First-principles data

Within SCAN, CaIn2Zn4 intermetallic [No. 139] (remark: doubtful) is found to have a density of states within about 0.4 eV of the Fermi level of 0.340 states/eV per atom.

Within HSE06, LaLiIn5 intermetallic [No. 123] is found to have a density of states within about 0.4 eV of the Fermi level of 0.355 states/eV per atom.

Within MN15-L, TiCr2 intermetallic [No. 227] is found to have a density of states within about 0.4 eV of the Fermi level of 0.590 states/eV per atom.

Ag-site Zn (site 3 of 4) in Ag2Cu3In intermetallic [No. 156] (site fraction 1/16) was studied in vdW-DF2, where its density of states within about 0.4 eV of the Fermi level equals 0.307 states/eV per atom.